Computed values

| Crystal | Case | Theory | Remark | Energy relative to the polar form [meV per 8-atom cell] |
|---|---|---|---|---|
| an NbOI2-type monolayer of NbOBr2 | at +4% strain along the metal-oxygen chain axis with the other axis held, in a form with no polar shift, on the polar form's lattice | PBEsol | not checked against measurements | 310.82 |
| an NbOI2-type monolayer of NbOCl2 | in a form with no polar shift, on its own relaxed lattice | r²SCAN+rVV10 | not checked against measurements | 18.33 |